ZnNb4Ti4 (I4/mmm), (100) face, 4.7 Å film by HSE06 -> calculated electronic band gap 0.00 eV
La3Mn2N5 (Immm), (100) surface, 3.6 Å film by HSE06 (remark: not the ground state; doubtful) -> calculated electronic band gap 0.44 eV
SnAgBa (P4/nmm) by PBEsol+SOC -> calculated electronic band gap 0.00 eV
ScGa2AlN4 (Pm) by r2SCANh -> calculated electronic band gap 3.98 eV
Al3Cu7 (C2/m) by r2SCAN+D4 -> calculated electronic band gap 0.00 eV
SnHgNa2Se4 (I-42m) by DD-RSH-CAM -> calculated electronic band gap 2.31 eV
NbTaVC3 (I4mm) by r2SCAN -> calculated electronic band gap 0.00 eV
bismuth(III) telluride (R3m) by r2SCAN+D3(BJ) -> calculated electronic band gap 0.59 eV [measured: Bi2Te3 (trigonal, R-3m): band gap = 0.13 eV]
IrHf2 (I4/mmm), (100) face, 4.9 Å film by LDA -> calculated electronic band gap 0.00 eV
FeCr3B2 (Fmm2) by PBEsol -> calculated electronic band gap 0.00 eV
NiF3 (R-3), (11-20) surface, 4.8 Å film by HSE06 (remark: doubtful: the result may owe much to the strain of another method's geometry) -> calculated electronic band gap 2.84 eV
In6AlGaAs6P2 (I4/mmm) by MS1 -> calculated electronic band gap 0.00 eV